At the HSE06 level, monoclinic ZrTi2C (C2/m) shows a DOS within ~0.4 eV of EF of 0.604 states/eV per atom and a highest zone-center phonon frequency of the computed cell of 629.5 cm^-1.
According to PET-OMAD-S (machine-learned potential), RbCu4S3 (P4/mmm) has a second-order elastic constant C44 of 19.73 GPa, a ν (Hill average) of 0.330, a longitudinal acoustic velocity (polycrystalline average) of 3.752 km/s, a polycrystalline shear wave velocity of 1.890 km/s and a Debye temperature from elastic constants of 243.8 K.
At the PET-OMat-S (machine-learned potential) level, tetragonal Zn3PtGa4 (P4/mmm) shows a cell volume per atom of 17 Å3/atom.
According to HSE06, hexagonal Zr3PdCu2Al3 (P-62m) has a minimum optical phonon frequency ω_min at the Γ point (imaginary modes negative) of 132.2 cm^-1.
According to HSE06, LaYGeMoO8 (I-4) has a calculated electronic band gap of 4.0 eV.
According to r²SCAN, hexagonal La2ZnAgGe2 (P-6m2) has a cell volume per atom of 24 Å3/atom.
At the r²SCAN level, KIBr2 (R-3m) shows a cell volume per atom of 37 Å3/atom.
At the rVV10 level, triclinic PN2F5 (P1) (at 3 GPa) (remark: doubtful) shows a cell volume per atom of 13 Å3/atom.
At the PBEsol+D3(BJ) level, monoclinic Al2InGa2As5 (Cm) shows a reciprocal of the direction-averaged inverse hole effective mass of 0.153 m_e.
According to MACE-MPA-0 (machine-learned potential), cubic Bi3FeO (Pm-3m) (remark: not the ground state) has a cell volume per atom of 25 Å3/atom.
According to TM, tetragonal LuY2Cu (P4/mmm) (on the lattice of LaY2Cu) has a calculated electronic band gap of 0.0 eV.
According to DD-RSH-CAM, orthorhombic RbKAuAs (Ama2) has a calculated min. direct gap of 2.109 eV.
According to HSE06, tetragonal KGeO3 (P4mm) has a DOS within ~0.2 eV of EF of 0.563 states/eV per atom.
At the PET-MAD-S 1.6 (machine-learned potential) level, orthorhombic BaPb2F6 (Immm) shows a cell volume per atom of 18 Å3/atom.
At the PBEsol level, monoclinic Ti2TaMoNb2C6 (C2) (remark: doubtful: it relaxed to a cell whose proportions differ from the given one's by over 8%) shows a ΔEf of -0.7 eV atom⁻¹.
At the PBEsol level, monoclinic Ag2CdSiSeTe3 (Cm) shows a minimum optical phonon frequency ω_min at the Γ point (imaginary modes negative) of 27.36 cm^-1.
At the PBEsol level, half-Heusler titanium cobalt antimonide (F-43m) shows an a-axis lattice constant of 5.817 Å, a density ρ of 7.711 g cm⁻³, an average nearest-neighbor distance of 2.519 Å, a distance from titanium to the closest atom in its first coordination shell of 2.519 Å and a longest Ti–X distance (X = first-shell neighbor) of 2.519 Å. In experiments on TiCoSb (F-43m), a = 5.872 Å (MgAgAs type (half-Heusler)).
At the HSE06 level, trigonal Hg6S5Se (P31m) shows a calculated electronic band gap of 0.4 eV.
According to r2SCAN+D3(BJ)-ATM, tetragonal SrLa2S2H4 (I4/mmm) (remark: without LO-TO splitting) has an ω_max(Γ) of 1070 cm^-1.
At the N12 level, tetragonal CuAuI2 (P-4m2) shows a cell volume per atom of 30 Å3/atom.
At the vdW-DF3-opt2 level, triclinic YScS4 (P-1) (remark: doubtful: it includes the strain energy of another functional's geometry) shows an excess enthalpy over a mechanical mixture of C2/m YS2 and C2/m ScS2 of 13.28 meV atom⁻¹.
At the r²SCAN level, orthorhombic TiMoCN (Pmm2) shows a ΔEf of -0.6 eV atom⁻¹.
At the LDA level, hexagonal Ag5Si (P-62m) (remark: doubtful: it includes the strain energy of another functional's geometry) shows a ΔEf of 0.1 eV atom⁻¹.
At the optB88-vdW level, monoclinic iridium pernitride (P2_1/c) (+2.4% biaxial strain in the (010) plane, other dimensions held) shows a calculated electronic band gap of 0.3 eV.